Simulation summary

formula; space group; case; functional; remark; result
NbRh3; Pm-3m; Sn substituting for Nb, 25% Sn; SOGGA11; -; D(E) averaged from about 0.4 eV below to about 0.4 eV above EF 0.738 states/eV per atom
Ag3PtAu4Al8; P1, triclinic; -; AM05; doubtful: it includes the strain energy of another functional's geometry; mixing enthalpy with respect to P-1 AgAuAl2 and P-1 PtAuAl2 3.539 meV per atom
TiMo3S2Te6; P3m1, trigonal; -; r2SCAN+rVV10; -; D(E) averaged from about 0.4 eV below to about 0.4 eV above EF 0.265 states/eV per atom
InSb3SeTe5; R3m, rhombohedral; -; r2SCAN+D3(BJ); -; D(E) averaged from about 0.4 eV below to about 0.4 eV above EF 0.128 states/eV per atom
(110)-oriented SrAgBi surface; F-43m, cubic; 10.0 Å thick film; PET-MAD-S 1.6 (machine-learned potential); -; surface energy per unit area 0.59 J m⁻²
(110)-oriented Sc3PdNi2 surface; P4/mmm, tetragonal; 6.7 Å thick film; GGA-PBEsol; -; surface energy per unit area 1.45 J m⁻²
RbHS (rubidium hydrogen sulfide); P2_1/m, monoclinic; (010) facet, 15.1 Å thick film; HSE12s; doubtful: it includes the strain energy of another functional's geometry; surface energy per unit area 0.19 J m⁻²
Sr2Pt2Al3GaSi2; C2, monoclinic; -; r²SCAN; -; "average distance d_avg from Al to the 8 nearest atoms 2.797 Å; average distance d_avg from Ga to the 8 nearest atoms 2.804 Å"
RuPt; P-6m2; -; HSE; -; "D(E) averaged from about 0.2 eV below to about 0.2 eV above EF 0.915 states/eV per atom; ⟨vF⟩ 4.909 10⁵ m/s"
(001)-oriented La2Ni3Si2 surface; C2/m, monoclinic; 5.9 Å thick film; HSE; -; work function Φ 3.48 eV
(101)-oriented VWSn surface; I4/mmm, tetragonal; 6.2 Å thick film; HSE; -; computed bandgap energy 0.00 eV
Zr2MoB6; P6/mmm; (10-10) surface, 13.9 Å film; r2SCAN+SOC; -; work function Φ 4.12 eV